compound, case, method, remark, "infrared intensity (per cell, summed over both in-plane directions) [km/mol]"
low-cristobalite SiO2(101) (single-silanol coverage: 4.9 nm⁻²), "band of the Si-O stretch of OH bonded to Hf and Si (one mode per cell) at the reacting site before the step O-HfCl3* + H2O2 → O-HfCl2(OOH)* + HCl (earlier: HfCl4 binds at O-H and loses Cl as HCl), A_cell = 1.6 nm²", PBEsol, "not checked against measurements; less sure, as it couples to atoms that were held; rough, from few k-points", 490